Computed values

KCN (Cc), (010) surface, 4.4 Å film by r2SCAN → calculated smallest valence-to-conduction band gap at the same k-point 6.068 eV
Mg3MnN3 (P3), neutral Mg-on-Mn antisite, 42-atom cell, from the pure elements by r2SCAN (remark: doubtful: it includes the strain energy of another functional's geometry) → formation enthalpy 1.39 eV
tetragonal SrPbSn2O6 (I-42m) by MACE-MPA-0 (machine-learned potential) → average volume per atom 13.8 Å³/atom
rhombohedral In3Ga4As7 (R3), neutral arsenic antisite on the indium site (As_In), supercell size: 28 atoms, reference: pure elements by LDA (remark: doubtful: it includes the strain energy of another functional's geometry) → formation enthalpy 1.73 eV
tetragonal Mn2CoAl (P4mm), cobalt-site nickel (Ni_Co), 1-in-8 replacement by r2SCAN → DOS within ~0.4 eV of EF 0.623 states/eV per atom, spin polarization ratio near the Fermi energy -23.02 %, net spin magnetization integrated over the cell 61.8 Bohr magnetons, largest atomic spin magnetic moment 3.446 Bohr magnetons
orthorhombic Mg4CoRh3Si2 (Amm2) by MACE-MPA-0 (machine-learned potential) → B0 107 GPa
hexagonal LiBC (P6_3/mmc), (11-20) face, 5.5 Å slab by HSE06@PBE → conduction band minimum below the vacuum level 2.99 eV
HfPd2Cu (I4/mmm) by SevenNet-0 (machine-learned potential) → B0 162 GPa
tetragonal MgCuO2 (P4/mmm) by r²SCAN-L → average volume per atom 9.3 Å³/atom
CuSnBiTe3 (P21/m), (010) surface, 4.2 Å film by sX-LDA → calculated VBM–CBM gap 1.19 eV
tetragonal ScSiGeTaO8 (I-4m2) by LDA (remark: doubtful: it includes the strain energy of another functional's geometry) → excess enthalpy over a mechanical mixture of I-4m2 ScSi2TaO8 and I-4m2 ScGe2TaO8 9.241 meV/atom
triclinic AgTl2AsSe4 (P1), silver-site mercury (Hg_Ag), 1-in-4 replacement by r2SCAN → length of lattice vector a 6.543 Å, lattice parameter b 6.599 Å, c 6.757 Å, average nearest-neighbor distance at the 3-coordinate dopant site 2.699 Å, relative change in mean atomic volume 1.071 %
orthorhombic SnPtS2Te2 (Imm2), (110) face, 10.8 Å slab by r²SCAN+SOC → ionisation energy 5.22 eV
rhombohedral LiCrSe2 (R-3m) by PBEsol → total magnetic moment per atom 0.75 μ_B/atom
Nb3MnS6 (P6322), Cd substituting for Mn, 1 in 4 by HSE06 → net spin magnetization integrated over the cell 14.23 Bohr magnetons, largest atomic spin magnetic moment 4.410 Bohr magnetons
AgCuIn4 (Fmmm), neutral In vacancy (site 2 of 2), 24-atom cell by r2SCAN → average outward displacement of the defect's nearest neighbors -0.035 Å, maximum host-atom displacement Δr_max 0.359 Å
tetragonal Rb2KPdF6 (I4/m), neutral rubidium monovacancy (V_Rb), supercell size: 30 atoms, reference: pure elements by PET-MAD-S 1.6 (machine-learned potential) → formation enthalpy 3.58 eV
Ta7NbN6 (C2/m) by TM (remark: doubtful: it includes the strain energy of another functional's geometry) → formation energy per atom -1.02 eV/atom
tetragonal Hf2Si (I4/mcm), hafnium-site lutetium (Lu_Hf), 1-in-16 replacement by HSE06 → substitution energy E_sub 0.79 eV
MgPb3S2Se2 (R3m), (11-20) surface, 4.1 Å film by PBEsol → ionisation energy 5.14 eV
tetragonal Cs2Ca2PAs (P4mm) by r2SCAN → length of lattice vector a 5.131 Å, c 8.205 Å
tetragonal Fe2CoNi9 (P4/mmm), cobalt-site manganese (Mn_Co), 1-in-4 replacement by PBEsol → substitution energy E_sub -0.50 eV
thortveitite (Sc2Si2O7), silicon-site indium (In_Si), 1-in-8 replacement by r2SCAN → substitution energy E_sub 7.19 eV
L12 FePd3, iron-site arsenic (As_Fe), 1-in-8 replacement by r2SCAN → length of lattice vector a 3.869 Å, average nearest-neighbor distance at the 12-coordinate dopant site 2.761 Å, relative change in mean atomic volume 0.629 %